K₄Ag₃AuC₈ [Fmmm] by DFT-PBEsol → E_f 0.4 eV atom⁻¹
TiMo₂NbC₄ [C2/m] by DFT-PBEsol → E_f -0.4 eV atom⁻¹
Si₂SO₃ [C2] by MACE-MPA-0 (machine-learned potential) → E_f -2.3 eV atom⁻¹
Nb₃VTe₈ [R3̄m] by rVV10 (remark: not the ground state) → E_f -0.3 eV atom⁻¹